[DFT-r2SCAN] Pd6Cu5Ge (Immm): lattice constant a = 4.232 Å, lattice constant b = 6.007 Å, lattice constant c = 12.68 Å
[MACE-MPA-0 (machine-learned potential)] W4Mn3Cr5Ge2Si2 (Fmm2): transverse speed of sound in a polycrystal = 2.705 km/s, elastic Debye temperature = 382.7 K
[DFT-r2SCAN] Cd4OSe3 (Pmn2_1): theoretical band gap = 0.7 eV
[DFT-r2SCAN] Cu3V2O8 (P-1), Hf substituting for V, 1 in 4: largest spin moment on one atom = 0.685 μB